Simulation summary

monoclinic NaTl(SeO4)2 in C2/m, monoclinic was studied in r2SCAN, where its hole effective mass along b equals 1.7 m₀, its hole effective mass along a direction 18° from [10−1] equals 3.0 m₀ and its hole effective mass along a direction 11° from [101] equals 11 m₀.
monoclinic K3LiAuO4 in C2/c, monoclinic was studied in r2SCAN, where its net magnetic moment μ equals 0.11 Bohr magnetons per atom.